First-principles data

An O atom (in Cl2OV; bonded to V, and to Hf of the surface) of the adsorbed product of the step O-H* + VOCl3 → O-VOCl2* + HCl on hydroxylated (-111) surface of monoclinic HfO2 with 2.3 terminal and 2.3 bridging OH groups per nm² (coverage 0.76 × 10¹⁴ cm⁻²) was studied in r2SCAN+rVV10 (remark: the product may have lower forms), where its bond length O-V equals 1.66 Å, its bond length O-Hf (to the surface) equals 2.15 Å and its height above the adsorbate-free surface's top heavy atom equals 0.4 Å. Substitutional Li on the Al site (Li_{Al}) in ordered Ga0.25Al0.75P (P-43m) (ordered phase of the alloy) was studied in DD-RSH-CAM, where its zero phonon line (electron capture at charge -1) equals 1.57 eV, its relaxation energy (electron capture at charge -1) equals 0.41 eV, its mean phonon energy (electron capture at charge -1) equals 37 meV, its lower bound on the Huang Rhys factor (electron capture at charge -1) equals 11.1, its classical barrier to nonradiative capture (electron capture at charge -1) equals 0.82 eV and its emission peak if radiative (electron capture at charge -1) equals 1.16 eV. Within HSE06 hybrid DFT, Mo on Ga's site in beta-Ga2O3 (C2/m) (charge +2, spin 1/2, on the Ga site with 6 O at a mean 2.00 Å, about Cs symmetry, nucleus: Ga with 4 O at 1.81 to 1.89 Å, 3.37 Å from the atom with the most spin, mean of 2 alike) is found to have a quadrupole coupling eQVzz/h of ⁶⁹Ga of 26.7 MHz, a field-gradient asymmetry η of 0.12, a net spin on the atom (in its Voronoi cell) of 0.007 electrons, a net s spin on the atom (in its PAW sphere) of 0.004 electrons, a net p spin on the atom (in its PAW sphere) of 0.005 electrons and a net d spin on the atom (in its PAW sphere) of 0.001 electrons. Within ωB97M-V//ωB97X-D3(BJ), the gas-phase dissociation BMe2(SiMe3)⁻ → BMe2 + SiMe3⁻ (remark: not checked against measurements; more diffuse functions might bind the anion more; the ion is at best metastable) is found to have a dissociation energy at 0 K of 2.68 eV. the Al(N(CH<sub>3</sub>)<sub>2</sub>)2(EtCp) adsorbate on the Al/Ru-terminated RuAl(110) surface was studied in detailed balance with unit sticking on rev-vdW-DF2 (remark: this method missed its lab check on binding energies; an adsorbate's ring lies on the surface, and has nearly left its metal), where its log10 of the desorption rate constant in s⁻¹ (200 °C) equals -21.7, its log10 of the desorption rate constant in s⁻¹ (300 °C) equals -13.9 and its log10 of the desorption rate constant in s⁻¹ (400 °C) equals -8.4. Within r2SCAN+rVV10, the reaction CBr4(g) → CBr3* + Br* (dissociative adsorption; CBr3 goes to the P atom and Br to the Ga atom) at the two atoms of one dimer (bare Ga and bare P) on bare GaP(001)(2×4) mixed-dimer surface (2.36 nm² surface cell) (remark: not checked against measurements) is found to have an adsorption energy before reaction (negative if bound) of -0.77 eV and a reaction energy (from the separated reactants to the product) of -2.75 eV. Within HSE06-D3(BJ)//r2SCAN+rVV10, the reaction O-Y(MeCp)2* + H2O → O-Y(MeCp)(OH)* + MeCpH (co-reactant's ligand exchange; following O-H* + Y(MeCp)3 → O-Y(MeCp)2* + MeCpH; the grafted Y is bonded to one O and one OH of the surface) on α-cristobalite SiO2(101) slab with 4.9 single Si–OH groups per square nanometer of surface (1.63 nm² supercell) is found to have a calculated gap of the thin slab with its surface states (before the step) of 4.50 eV, a highest occupied level of the slab (before the step, relative to vacuum) of -5.79 eV, a lowest unoccupied level of the slab (before the step, relative to vacuum) of -1.29 eV, a calculated gap of the thin slab with its surface states (at the transition state) of 4.30 eV, a calculated gap of the thin slab with its surface states (after the step, with any gaseous product gone) of 4.89 eV and a highest occupied level of the slab (after the step, with any gaseous product gone, relative to vacuum) of -6.46 eV. Within r2SCAN meta-GGA, the Co_Cu + H_i defect complex in copper (Fm-3m) (supercell of 108 sites, pair distance 3.15 Å, 3 shared host neighbours, H with 6 neighbouring Cu) (remark: a lower filling of the d orbitals may be missing) is found to have a magnetic moment of Co of 1.87 μB and a magnetic moment of H of 0.00 μB.